Simulation summary

Ga vacancy near the pseudomorphic Al₀.₂₅Ga₀.₇₅N/GaN(0001) interface, 1.6 Å into GaN from interface 2, N-polarity (0001̄) face of GaN touching Al₀.₂₅Ga₀.₇₅N, 4 bonds to N / TASK (remark: one site in one model; the same calculation in HSE06 missed its lab check) / E(0/-1) − E_V, with E_V of GaN: 0.84 eV / E(-1/-2) − E_V, with E_V of GaN: 1.30 eV / E(-2/-3) − E_V, with E_V of GaN: 1.74 eV
ZB indium phosphide, substitutional C on the P site adjacent to substitutional O on the P site, charge state 0, Cs symmetry / RPBE at r2SCAN's lattice (remark: the structure may be metastable in r2SCAN) / ⟨d(C–In)⟩ (defect C, 3 neighbors, 64-site cell, 1 k-point): 2.219 Å / ⟨d(O–In)⟩ (defect O, 3 neighbors, 64-site cell, 1 k-point): 2.243 Å
(101) face of α-cristobalite (SiO₂) bearing 4.9 single silanols (≡Si–OH) per square nanometre, reaction O-SiH2I* + N2O → O-SiHI(OH)* + N2 (oxidant's insertion; following O-H* + SiH2I2 → O-SiH2I* + HI; the grafted Si is bonded to one O of the surface), slab area 1.63 nm² per cell / HSE06-D3(BJ)//r2SCAN+rVV10 / energy of the slab's lowest unoccupied state relative to the vacuum level after reaction and removal of any gas-phase product: -1.39 eV
zircon-type hafnium silicate, substitutional N on the O site adjacent to the H interstitial, charge state +2 / r2SCAN / Bader effective charge of an individual O atom at a distance of 3.3 Å from the defect center: -1.49 e / Bader effective charge of an individual O atom at a distance of 4.0 Å from the defect center: -1.46 e / Bader effective charge of an individual O atom at a distance of 4.1 Å from the defect center: -1.47 e
gas-phase dissociative ionization e⁻ + NbCl4(NHtBu) → NbCl4 + NHtBu⁺ (rearranged) + 2 e⁻ / B2GP-PLYP-D3(BJ)//ωB97X-D3(BJ) (remark: not checked against measurements) / thermochemical threshold at 0 K: 7.81 eV
ZrSiO₄ (zirconium silicate) (space group I4₁/amd, #141), substitutional N on the O site adjacent to an O vacancy, most stable configuration on the diffusion path / HSE06 (remark: a rival form or path lies close; not checked against measurements) / relaxation volume (charge state -1, electron reservoir at the VBM): -0.3 Å^3 / charge-state -1 relaxation volume, Fermi level pinned to the conduction band edge: -4.7 Å^3
Co diffusion along the coincidence interface of Ru(0001) with β-Si3N4(0001), 25:3 supercell match, relative rotation 30°, with the strain (2.6% and 2.6%) applied to Si₃N₄ / PBEsol (remark: the same calculation in r2SCAN missed its lab check; an idealized interface) / migration energy of the Co–vacancy pair on Ru sites along [21̄1̄0]: 2.96 eV / migration energy of the Co–vacancy pair on Ru sites along [011̄0]: 2.96 eV / Co interstitial(cy) migration barrier along [21̄1̄0]: 1.72 eV / Co interstitial(cy) migration barrier along [011̄0]: 1.72 eV
gaseous Zr(NHtBu)(OMe)3⁻, doublet, anion of: (tert-butylamido)trimethoxozirconium / ωB97X-D3(BJ) (remark: the ion is at best metastable) / ∠(O–Zr–O)_max: 159 °
dimer-reconstructed diamond(100)-(2×1) capped with one H per dimer atom, etch step (*C)2(*CH)CH + H2O(g) → (*C)2(*CH)C(OH) + H2(g) (H2O replacing H), supercell cross-section 1.01 nm² / rev-vdW-DF2//r2SCAN+rVV10 (remark: not checked against measurements) / energy of adsorption before reaction (negative = favourable): -0.10 eV / ΔE (separated reactants → separated products): 0.73 eV / reaction energy from separated reactants to adsorbed products: 0.67 eV / desorption energy of the gas-phase product: 0.06 eV
CoF2(110), reaction Co* + 2 F* + 2 Hacac(g) → Co vacancy + Co(acac)2(g) + 2 HF(g) at a top Co atom (originally bonded to 5 F), 1.25 nm² cell / r2SCAN+rVV10 (remark: this method missed its lab check on which materials etch; another spin state is close in energy) / ΔE_overall per atom removed: 2.86 eV
the reaction MoHCp2* → MoH(Cp)* + (Cp)* on Mo(111) / RPBE//rev-vdW-DF2 (remark: an adsorbate's ring lies on the surface, and has nearly left its metal) / transition-state energy relative to the adsorbed reactant: 0.42 eV
clean Ge(001)-2×1, reaction SiCl4(g) → SiCl3* + Cl* (dissociative adsorption; the two halves go to neighbouring atoms of two dimers in one row) at whichever two nearby dimer atoms give the lowest path (bare Ge and bare Ge), 2.56 nm² cell / r2SCAN+rVV10 / ZPE(TS) − ZPE(adsorbed state): -0.02 eV / zero-point energy correction to the transition-state energy relative to the separated reactants: -0.01 eV / change in zero-point energy on adsorption, before reaction: 0.01 eV / difference in zero-point energy between the product and the separated reactants (product minus reactants): 0.01 eV
amorphous InGaZnO_x (In/Ga/Zn molar ratio 1/1/4), O atom (bonded to 1 Ga and 3 Zn; 3.96 Å from the defect) at an O vacancy with one H 3.8 Å away (charge -1; as H on metal; the missing O was bonded to 1 In, 1 Ga and 2 Zn; the metals nearest to the vacant site are Zn at 1.6 Å, In at 1.6 Å, Zn at 2.1 Å, Zn at 2.4 Å and Ga at 2.9 Å) / r2SCAN (remark: such values missed their lab check; a learned potential made the glass; it may ionize in a larger cell; metals trap two of the electrons, and in HSE06 such forms are almost never as stable as charge +1) / oxygen-17 quadrupolar coupling C_Q: -3.00 MHz / η (EFG): 0.62
hexagonal boron nitride, substitutional Si on the B site adjacent to a B vacancy, at the measured lattice, charge -3, spin 1/2, about C1 symmetry, nucleus: B with 4 N at 1.54 to 1.57 Å, 2.94 Å from the atom with the most spin / HSE06 / C_Q(¹¹B): 0.29 MHz / quadrupole asymmetry parameter: 0.52 / site spin magnetisation (Voronoi-cell integration): 0.024 electrons / atomic s spin population ρ_s (PAW sphere): 0.005 electrons / l = 1 component of the spin population in the atom's PAW sphere: 0.017 electrons
clean AlAs(001)-c(4×4)β, reaction AsH3(g) → AsH2* + H* (dissociative adsorption) at the two atoms of one dimer (bare As and bare As), centrally placed dimer of its block, 1.28 nm² slab cell / rev-vdW-DF2//r2SCAN+rVV10 (remark: not checked against measurements; other bonds change too) / energy change on forming the product from the separated reactants: 0.91 eV
amorphous silicon oxycarbide with 9% C and no H (modelled as Si42C10O64), reaction Si-C + H2S → Si-SH + H-C of one molecule with one Si-C bond, at one 1.94 Å bond picked for a low transition state, with the attacked Si bonded to 3 O and 1 C, and the leaving C to 4 Si at angles of 106°, 110° and 114° to the bond / PBE0-D3(BJ) on r2SCAN+rVV10 geometries (remark: the same calculation in r2SCAN+rVV10 missed its lab check on reaction energies; the glass is a bond-switching model) / reaction energy ΔE referenced to the isolated molecule and the bare glass, negative if favorable: -0.43 eV